r2SCAN shifted to the HSE06 gap gives monoclinic InZrF5 (space group P21/c) an index of refraction at 589 nm approximately perpendicular to the bc-plane of 1.81, a n (E ∥ b, λ = 589 nm) of 1.88 and a refractive index at 589 nm at 5° to the c axis of 1.89.
r2SCAN shifted to the HSE06 gap with spin–orbit coupling predicts that trigonal BiB2O4F (space group P32) has a refractive index at 589 nm (E ⊥ c) of 1.94 and a RI at 589 nm (along c) of 1.98.
r2SCAN+rVV10 shifted to the HSE06 gap predicts that monoclinic C10H10Cl4N4Zn (space group C2/c) has a refractive index at 589 nm at 35° to the c axis of 1.69, a n (E ∥ b, λ = 589 nm) of 1.77 and a 589 nm refractive index along an indicatrix axis inclined at 52° to a of 2.02.
r2SCAN+rVV10 shifted to the HSE06 gap predicts that tetragonal Ag4ZrSe4 (space group I-42m) has a refractive index at 589 nm (E ⊥ c) of 2.90 and a RI at 589 nm (along c) of 2.88.